DFT results

Compound  Symmetry  System  Theory  Remark  Substitutional energy [eV]
WVS4  P-6m2  Bi substituting for V, 1 in 4  PET-OMat-S (machine-learned potential)  doubtful: it includes the strain energy of another functional's geometry  5.17
Ca4P2O  I4/mmm  N substituting for O, 1 in 5  r2SCAN  -  5.20
CaF2-type PtAl2  -  gallium substitutional on aluminum, site fraction 1/16  PBE  -  0.45
β-cristobalite SiO2  No. 122  nitrogen substitutional on oxygen, site fraction 1/16  r2SCAN  -  5.27